Calculated properties

* Nb7C3N4 (space group P-6m2, No. 187): PBEsol density of states within about 0.4 eV of the Fermi level 0.452 states/eV per atom
* La8Ru3Pt2 intermetallic (space group P-1, No. 2), neutral Pt antisite on the La site (Pt_{La}) (site 2 of 4), simulation box of 26 atoms: rev-vdW-DF2 density of states within about 0.4 eV of the Fermi level 0.639 states/eV per atom
* NbMoC2 (niobium molybdenum carbide) (space group P-62m, No. 189): r2SCAN density of states within about 0.4 eV of the Fermi level 0.552 states/eV per atom, shear modulus (Hill average) 157.6 GPa, Young's modulus (Hill average) 405.6 GPa, energy of mixing from MoC and NbC in the P-6m2 structure 13.33 meV/atom, Poisson's ratio (Hill average) 0.287, longitudinal speed of sound in a polycrystal 8.077 km/s
* Mg5Au6Ga intermetallic (space group C2/m, No. 12), neutral Au-site vacancy (V_{Au}) (next to 6 Au, 2 Ga and 6 Mg), simulation box of 24 atoms: r2SCAN (remark: doubtful) density of states within about 0.4 eV of the Fermi level 0.318 states/eV per atom